{"formula": "4H-SiC (P63mc) with V on 2.78% of the Si sites (1.3×10²¹ cm⁻³)", "case": "periodic array of neutral dopants, site beside 4 C (quasi-cubic), at the undoped r2SCAN lattice, site symmetry m, no spin-orbit coupling", "xc": "r2SCAN meta-GGA", "remark": "not checked against measurements; another form is close in energy, and other methods may prefer it", "average energy of the spin-majority V d-derived level within the conduction band, referenced to the valence-band maximum [eV]": 2.95, "Ed,min − EV for the majority-spin V d level in the conduction band [eV]": 2.41, "E_top − E_VBM of the majority-spin V d resonance in the conduction band [eV]": 3.72, "occupation of the majority-spin V d level in the conduction band [%]": 0.0, "V site-projected fraction of the majority-channel V d-like CB states [%]": 48}